{"formula": "Y3Ga3Al intermetallic", "sg": "C2/m, #12", "xc": "r2SCAN meta-GGA", "elastic modulus c11 [GPa]": 140, "elastic modulus c12 [GPa]": 54.2, "elastic modulus c13 [GPa]": 35.8, "elastic modulus c22 [GPa]": 132, "elastic modulus c23 [GPa]": 45.2, "elastic modulus c33 [GPa]": 145}